Within DFT-PBEsol, V₂FeSi (space group Fm3̄m) (remark: not the ground state) is found to have a crystal density of 6.339 g/cm^3, an average distance from each atom to its closest neighbor of 2.510 Å, a unit-cell edge length a of 5.796 Å and a mean Fe-site bond distance (CN = 8) of 2.510 Å.

Ag₂CuIn (space group I4̄m2) was studied in DFT-PBEsol, where its crystal density equals 9.975 g/cm^3, its average distance from each atom to its closest neighbor equals 2.847 Å, its unit-cell edge length a equals 4.048 Å, its lattice parameter c equals 8.009 Å and its mean In-site bond distance (CN = 12) equals 2.852 Å.

Within DFT-PBEsol, ordered RuGe₀.₁₂₅Si₀.₈₇₅ (space group R3) is found to have a crystal density of 8.572 g/cm^3, an average distance from each atom to its closest neighbor of 2.389 Å, a unit-cell edge length a of 6.645 Å, a lattice parameter c of 16.38 Å and a mean Ru-site bond distance (CN = 13) of 2.693 Å.

Within DFT-PBEsol, Li₄TaRh₃O₈ (space group R3̄m) is found to have a crystal density of 6.957 g/cm^3, an average distance from each atom to its closest neighbor of 2.046 Å, a unit-cell edge length a of 6.000 Å, a lattice parameter c of 14.82 Å and a mean Rh-site bond distance (CN = 6) of 2.138 Å.

Within DFT (LDA), B3Al3PSb5 (space group P3m1) is found to have a crystal density of 4.848 g/cm^3, an average distance from each atom to its closest neighbor of 2.306 Å, a unit-cell edge length a of 3.887 Å, a lattice parameter c of 19.72 Å and a mean B-site bond distance (CN = 4) of 2.307 Å.

Within DFT-PBE, Fe3Pd4Ni2Si3 (space group P-3m1) is found to have a crystal density of 8.407 g/cm^3, an average distance from each atom to its closest neighbor of 2.438 Å, a unit-cell edge length a of 4.181 Å, a lattice parameter c of 10.37 Å and a mean first-shell distance ⟨R⟩ for the Pd site of 2.691 Å.

In the lab, Nb5Ge3 (I4/mcm) shows a density of 8.55 g/cm³ (W5Si3 type, X-ray density) and a = 10.14, c = 5.15 Å (W5Si3 type). tetragonal Nb₅Ge₃ was studied in DFT-PBE, where its crystal density equals 8.438 g/cm^3, its average distance from each atom to its closest neighbor equals 2.672 Å, its unit-cell edge length a equals 10.20 Å, its lattice parameter c equals 5.159 Å and its mean first-shell distance ⟨R⟩ for the Nb site equals 2.891 Å.

Measurements on Nb (Im-3m) find a density of 8.57 g/cm³ (cubic, 298 K) and a = 3.3 Å (293 K, X-ray diffraction). Within DFT-r2SCAN, bcc niobium metal is found to have a crystal density of 8.574 g/cm^3, an average distance from each atom to its closest neighbor of 2.859 Å, a unit-cell edge length a of 3.302 Å and a mean Nb-site bond distance (CN = 8) of 2.859 Å.

TaWS4 (space group P-6m2) was studied in rev-vdW-DF2, where its crystal density equals 7.318 g/cm^3, its average distance from each atom to its closest neighbor equals 2.445 Å, its unit-cell edge length a equals 3.244 Å, its lattice parameter c equals 12.27 Å and its mean S-site bond distance (CN = 3) equals 2.445 Å.

Within DFT-PBEsol, Mg₂Cd₂SiGeO₈ (space group Imm2) is found to have a crystal density of 5.393 g/cm^3, an average distance from each atom to its closest neighbor of 1.852 Å, a unit-cell edge length a of 5.902 Å, a lattice parameter b of 6.158 Å, a lattice parameter c of 8.507 Å and a mean Cd-site bond distance (CN = 6) of 2.258 Å.

Sc₂Ga₂SbN₅ (space group I4̄m2) was studied in DFT-PBEsol, where its crystal density equals 5.069 g/cm^3, its average distance from each atom to its closest neighbor equals 2.053 Å, its unit-cell edge length a equals 3.343 Å, its lattice parameter c equals 24.68 Å and its mean Sb-site bond distance (CN = 4) equals 2.282 Å.

Within rVV10, AuH₄CoO₄ (space group P1̄) is found to have a crystal density of 5.385 g/cm^3, an average distance from each atom to its closest neighbor of 1.189 Å, a unit-cell edge length a of 2.858 Å, a lattice parameter b of 5.472 Å, a lattice parameter c of 7.094 Å and a mean Au-site bond distance (CN = 4) of 2.281 Å.

As measured, As (grey, R-3m) has a density of 5.73 g/cm³ (293 K). simple cubic arsenic was studied in DFT-PBEsol, where its crystal density equals 6.376 g/cm^3, its average distance from each atom to its closest neighbor equals 2.692 Å, its unit-cell edge length a equals 2.692 Å and its mean As-site bond distance (CN = 6) equals 2.692 Å.

Al2AsN (space group P-4m2) was studied in DFT-r2SCAN, where its crystal density equals 3.803 g/cm^3, its average distance from each atom to its closest neighbor equals 2.088 Å, its unit-cell edge length a equals 3.533 Å, its lattice parameter c equals 4.999 Å and its mean N-site bond distance (CN = 4) equals 1.996 Å.

Measurements on RuS2 (laurite, Pa-3) find a density of 6.23 g/cm³ (calculated from X-ray cell). Within PBE+D3(BJ), ruthenium disulphide (space group P3̄m1) is found to have a crystal density of 5.671 g/cm^3, an average distance from each atom to its closest neighbor of 2.359 Å, a unit-cell edge length a of 3.377 Å, a lattice parameter c of 4.897 Å and a closest interatomic contact involving ruthenium of 2.359 Å.

Within DFT-r2SCAN, Rb2PbSnF6 (space group P4/mmm) is found to have a crystal density of 4.753 g/cm^3, an average distance from each atom to its closest neighbor of 2.544 Å, a unit-cell edge length a of 4.748 Å, a lattice parameter c of 9.467 Å and a mean Rb-site bond distance (CN = 12) of 3.354 Å.

Within DFT-PBE, Hg3S2Se (space group P3m1) is found to have a crystal density of 7.330 g/cm^3, an average distance from each atom to its closest neighbor of 2.619 Å, a unit-cell edge length a of 4.297 Å, a lattice parameter c of 21.10 Å and a mean Hg-site bond distance (CN = 4) of 2.635 Å.

Within DFT-PBEsol, HfVO₄ (space group R3̄m) (remark: doubtful) is found to have a crystal density of 8.338 g/cm^3.

Within DFT-PBEsol, ZrGeSi₂O₈ (space group C2) is found to have a crystal density of 2.807 g/cm^3, an average distance from each atom to its closest neighbor of 1.665 Å, a unit-cell edge length a of 7.463 Å, a lattice parameter b of 7.434 Å, a lattice parameter c of 7.423 Å and a lattice parameter β (conventional cell) of 90.93 °.

Within DFT-PBEsol, GaAlTe₃ (space group Cm) is found to have a crystal density of 5.644 g/cm^3, an average distance from each atom to its closest neighbor of 2.670 Å, a unit-cell edge length a of 17.29 Å, a lattice parameter b of 4.153 Å, a lattice parameter c of 8.075 Å and a lattice parameter β (conventional cell) of 103.3 °.

Within DFT-PBEsol, Hf₄SnO₁₀ (space group C2/m) is found to have a crystal density of 10.33 g/cm^3, an average distance from each atom to its closest neighbor of 2.171 Å, a unit-cell edge length a of 11.86 Å, a lattice parameter b of 3.539 Å, a lattice parameter c of 8.767 Å and a lattice parameter β (conventional cell) of 119.8 °.

Within DFT-PBE, In3GaO6 (space group R3) is found to have a crystal density of 6.851 g/cm^3, an average distance from each atom to its closest neighbor of 2.073 Å, a unit-cell edge length a of 5.449 Å, a lattice parameter c of 14.43 Å and a mean Ga-site bond distance (CN = 6) of 2.052 Å.

Within DFT-r2SCAN, NbMoCSi (space group R3m) is found to have a crystal density of 6.974 g/cm^3, an average distance from each atom to its closest neighbor of 2.273 Å, a unit-cell edge length a of 3.130 Å, a lattice parameter c of 19.27 Å and a mean Nb-site bond distance (CN = 3) of 2.174 Å.

Sc₃B₅N₈ (space group P3m1) was studied in PBE+D3(BJ), where its crystal density equals 3.151 g/cm^3, its average distance from each atom to its closest neighbor equals 1.756 Å, its unit-cell edge length a equals 2.670 Å, its lattice parameter c equals 25.69 Å and its mean first-shell distance ⟨R⟩ for the Sc site equals 2.099 Å.

NbMoSe₂Te₂ (space group P3m1) was studied in PBE+D3(BJ), where its crystal density equals 7.396 g/cm^3, its average distance from each atom to its closest neighbor equals 2.624 Å, its unit-cell edge length a equals 3.446 Å, its lattice parameter c equals 13.14 Å and its mean Nb-site bond distance (CN = 6) equals 2.676 Å.

Within DFT-PBEsol, GeTi₂O₆ (space group C222) is found to have a crystal density of 2.594 g/cm^3, an average distance from each atom to its closest neighbor of 1.770 Å, a unit-cell edge length a of 5.658 Å, a lattice parameter b of 9.687 Å, a lattice parameter c of 6.174 Å and a mean Ti-site bond distance (CN = 4) of 1.804 Å.

Sr₂ZrHfO₆ (space group Pmm2) was studied in DFT-PBEsol, where its crystal density equals 6.427 g/cm^3, its average distance from each atom to its closest neighbor equals 2.166 Å, its unit-cell edge length a equals 4.105 Å, its lattice parameter b equals 8.216 Å, its lattice parameter c equals 4.144 Å and its mean Hf-site bond distance (CN = 6) equals 2.058 Å.

HfSTe (space group P3m1) was studied in rev-vdW-DF2, where its crystal density equals 7.196 g/cm^3, its average distance from each atom to its closest neighbor equals 2.714 Å, its unit-cell edge length a equals 3.743 Å, its lattice parameter c equals 12.87 Å and its mean Hf-site bond distance (CN = 6) equals 2.715 Å.

Within DFT-PBE, ordered In₀.₅Al₀.₅Sb (space group P3m1) is found to have a crystal density of 4.817 g/cm^3, an average distance from each atom to its closest neighbor of 2.744 Å, a unit-cell edge length a of 4.531 Å, a lattice parameter c of 7.472 Å and a mean Al-site bond distance (CN = 4) of 2.736 Å.

When AlSb (F-43m) is measured, the density is 4218 kg/m³ (298 K). rock-salt aluminum antimonide (space group Fm3̄m) was studied in DFT-PBEsol, where its crystal density equals 5.361 g/cm^3, its average distance from each atom to its closest neighbor equals 2.845 Å, its unit-cell edge length a equals 5.691 Å and its closest interatomic contact involving aluminum equals 2.845 Å.

Within DFT-PBE, Hf₂RuN₃ (space group I4/mmm) is found to have a crystal density of 12.28 g/cm^3, an average distance from each atom to its closest neighbor of 2.156 Å, a unit-cell edge length a of 3.179 Å, a lattice parameter c of 13.39 Å and a mean Ru-site bond distance (CN = 6) of 2.249 Å.

As measured, ZnSnSb2 (phase not stated) has a density of 5.67 g/cm³ (298 K, X-ray). Within DFT-PBE, zinc tin antimonide (space group P4̄m2) is found to have a crystal density of 5.432 g/cm^3, an average distance from each atom to its closest neighbor of 2.722 Å, a unit-cell edge length a of 4.542 Å, a lattice parameter c of 6.336 Å and a mean Sb-site bond distance (CN = 4) of 2.773 Å.